Computed values

- amorphous In-Ga-Zn oxide (In:Ga:Zn = 1:3:6), O atom (bonded to 1 Ga and 2 Zn; to 1 Ga and 3 Zn without the defect; 3.10 Å from the defect) at interstitial H (charge +1; as a hydroxyl; nearest metals Zn at 2.5 Å, Zn at 2.5 Å, In at 2.7 Å, Ga at 2.9 Å and Zn at 3.0 Å): HSE06 on r2SCAN geometries (remark: such values missed their lab check; a learned potential made the glass; the structure isn't a minimum in HSE06) ¹⁷O quadrupolar coupling constant C_Q 3.86 MHz